Simulation summary

crystal  system  method  remark  electron-impact ionization rate coefficient (Maxwellian electrons, kT = 2 eV) [m³/s]  electron-impact ionization rate coefficient (Maxwellian electrons, kT = 3 eV) [m³/s]  electron-impact ionization rate coefficient (Maxwellian electrons, kT = 5 eV) [m³/s]  electron-impact ionization rate coefficient (Maxwellian electrons, kT = 10 eV) [m³/s]
gaseous ZnEt(OiPr)  name: ethyl(isopropoxo)zinc  binary-encounter-Bethe (BEB) theory on G0W0 levels//ωB97X-D3(BJ)  not checked against measurements  4e-16  3.4e-15  2.3e-14  1.3e-13